Formula; System; Theory; Result
gaseous [YCl3]2; -; PBE0-D3(BJ); "shortest Y–Cl bond distance between the central atom and a ligand 2.419 Å; longest yttrium-chlorine distance from centre to ligand 2.630 Å; partial charge on the central Y from IAO population analysis 1.18 e; q_Bader(Y), central atom 2.13 e; interatomic distance between the two central atoms 3.898 Å"
gaseous YCl3(CO)⁻; doublet, anion of: carbonyltrichloroyttrium; ωB97X-D3(BJ); "length of the shortest bond between central Y and ligand Cl 2.505 Å; maximum Y–Cl distance (central atom to ligand) 2.518 Å; Y–C interatomic distance 2.354 Å; minimum C-Y-Cl angle 105 degrees; largest C–Y–Cl bond angle 111 degrees; narrowest Cl–Y–Cl angle 108 degrees"